crystal	case	functional	remark	initial-state contribution to the Zn 1s binding energy shift from the average over Zn atoms in the defect-free film [eV]	initial-state chemical shift of the Zn 1s XPS binding energy from the same atom's defect-free value [eV]
amorphous InGaZnO4	Zn atom (bonded to 5 O; 3.61 Å from the defect) at interstitial H (charge -1; as H on metal; nearest metals Zn at 1.7 Å, In at 1.9 Å, Zn at 2.4 Å, In at 3.1 Å and Ga at 3.5 Å)	DFT (r2SCAN)	not checked against measurements; a learned potential made the glass; usually not the lowest form at this charge; without the cell's charged background, about 0.2 eV higher per unit of positive charge; with the core hole its sign may differ	-0.28	-0.12